Computed values

According to r2SCAN+rVV10 with HSE06 band edges, P42/mnm IrO2(101) on Fm-3m GeTe(110) (remark: this method failed a lab check: a barrier's change between two metals on one substrate) has an electron barrier of 0.10 eV and a hole barrier of 0.19 eV.
According to r2SCAN+rVV10, hexagonal VB₂(101̄1) with an orthorhombic BaPd(010) overlayer has a work of separation of 1.27 J/m², a shortest distance across of 2.79 Å and a contact potential of -2.62 eV.
At the r2SCAN+rVV10 level, 1L h-BN supported on graphite shows a unrelaxed work of separation of 0.347 J/m², a spacing of 3.341 Å, a work function of the contact of 4.311 eV and a change of vacuum level on adding the sheet of 0.126 eV.
At the r2SCAN+rVV10 level, hexagonal NbB₂(101̄1) with a bcc Mo(110) overlayer shows a work of separation of 4.54 J/m², a shortest distance across of 2.33 Å and a contact potential of 0.43 eV.
According to dielectric-dependent PBE0, a 4H-SiC channel with an amorphous GaLaO₃ dielectric (remark: a learned potential made the glass) has a calculated insulator gap of 5.276 eV.
According to HSE06 hybrid DFT, tetragonal InGaAs₂(100) [zincblende (110)] deposited on chalcopyrite CuAlTe₂(110) (remark: not checked against measurements) has a valence offset (film less substrate) of -0.01 eV and a conduction offset (film less substrate) of -1.54 eV.
At the HSE06 hybrid DFT level, S in place of Si at the interface of C54-TiSi2(311) on Si(111) (1.3×10¹⁴ per cm²) (remark: the contact is strongly strained; a lone dopant may differ; an idealized interface; the same calculation in r2SCAN failed its lab check) shows an energy relative to the main interface site (in place of Si, in the interior of Si) of 1.94 eV, an energy relative to the main interface site (in place of Si, in the third atomic layer of Si) of 1.42 eV, an energy relative to the main interface site (in place of Si, in the first atomic layer of C54-TiSi2) of 0.00 eV and an energy relative to the main interface site (in place of Si, in the interior of C54-TiSi2) of 0.72 eV.
According to r2SCAN+rVV10 with HSE06 band edges, the bcc K(110)/rhombohedral MoS₂(0001) interface (remark: this method failed a lab check: a barrier's change between two metals on one substrate) has an electron barrier of 0.37 eV and a hole barrier of 1.04 eV.
According to r2SCAN+rVV10, pyrochlore La₂Zr₂O₇(110) with a C15 PrMg₂(110) overlayer has a shortest distance across of 1.98 Å and an interface dipole of 1.35 eV.
At the r2SCAN+rVV10 with dielectric-dependent hybrid r2SCAN band edges level, I-42d CuInSe2(103) on I-42d AgGaS2(103) (remark: not checked against measurements) shows a valence offset (film less substrate) of 0.93 eV and a conduction offset (film less substrate) of -0.94 eV.
At the r2SCAN meta-GGA level, Cr₃Zr deposited on amorphous Al₂O₃ (remark: a learned potential made the glass; this method failed a lab check: effective work function on HfO₂) shows an effective work function of 3.721 eV.
According to r2SCAN+rVV10, monoclinic Ag₂SiS₃(001) with a monoclinic LuTaO₄(111̄) overlayer has a work of separation of 0.37 J/m², a shortest distance across of 2.34 Å and an interface dipole of -0.06 eV.